Calculated properties

Ag$_2$FBr (P4/nmm, #129)
functional: PBE+D3
formation energy: -0.79 eV atom⁻¹

BiScO3 (R3m)
functional: PBEsol
formation energy: -2.42 eV atom⁻¹

HfW$_2$Si$_6$ (C2/m, #12)
functional: PBEsol
formation energy: -0.45 eV atom⁻¹

Sn$_3$Pb$_3$Si$_2$ (P3m1, #156)
functional: PBEsol+SOC
remark: doubtful: it includes the strain energy of another functional's geometry
formation energy: 0.30 eV atom⁻¹

CoNiGeSi (Pm)
functional: r²SCAN
remark: doubtful: it includes the strain energy of another functional's geometry
formation energy: -0.30 eV atom⁻¹

TaRe$_2$ (I4/mmm, #139)
functional: PBE
formation energy: -0.12 eV atom⁻¹

LiBiSn$_2$O$_6$ (P4/mmm, #123)
functional: PBE
formation energy: -1.34 eV atom⁻¹

PtVGeSi (Pm, #6)
functional: PET-OMat-S (machine-learned potential)
formation energy: -0.38 eV atom⁻¹

Fe$_2$ZrO$_4$ (Fd-3m, #227)
functional: PBE
formation energy: -1.85 eV atom⁻¹

VNiGeSi (Pmn2$_1$, #31)
functional: PBEsol
formation energy: -0.24 eV atom⁻¹

Hg2Zn4Se5Te (P3m1)
functional: SevenNet-l3i5 (machine-learned potential)
formation energy: -0.47 eV atom⁻¹

ordered Mg$_{0.2}$Zn$_{0.8}$O (P6$_3$mc, #186)
functional: PBE
remark: doubtful: it includes the strain energy of another functional's geometry
formation energy: -1.63 eV atom⁻¹

CsCl-type ThBi
functional: r2SCAN+D3(BJ)-ATM
formation energy: -0.66 eV atom⁻¹

Fe$_3$Co$_2$Pt (P-3m1, #164)
functional: vdW-DF2
remark: doubtful: it includes the strain energy of another functional's geometry
formation energy: -0.05 eV atom⁻¹

ordered PbZr$_{0.5}$Ti$_{0.5}$O$_3$ (Pmm2, #25)
functional: PBE
remark: doubtful: it includes the strain energy of another functional's geometry
formation energy: -2.37 eV atom⁻¹

Co$_5$Pd$_3$Si$_2$Ge$_2$ (Pmm2, #25)
functional: PET-OMat-S (machine-learned potential)
formation energy: -0.27 eV atom⁻¹

BaHfCCl (R3m, #160)
functional: PBE
formation energy: -0.83 eV atom⁻¹

MgZnGeO4 (Imma)
functional: PBEsol
formation energy: -1.97 eV atom⁻¹

CuAuO$_2$ (R-3m, #166)
functional: PBEsol
remark: doubtful
formation energy: 0.02 eV atom⁻¹

ZrSiC$_2$ (P6$_3$mc, #186)
functional: MS2
remark: doubtful: it includes the strain energy of another functional's geometry
formation energy: 0.06 eV atom⁻¹

Ca3La3Sn2 (Pmmm)
functional: optB88-vdW
formation energy: -0.42 eV atom⁻¹

TaReB$_4$ (P-6m2, #187)
functional: SevenNet-l3i5 (machine-learned potential)
formation energy: -0.34 eV atom⁻¹

InCuO (Cmme)
functional: PBEsol
remark: doubtful: it includes the strain energy of another functional's geometry
formation energy: -0.44 eV atom⁻¹

ordered Al$_{0.75}$In$_{0.25}$N (Amm2, #38), Imm2 ordering
functional: SevenNet-l3i5+D3(BJ) (machine-learned potential)
formation energy: -1.07 eV atom⁻¹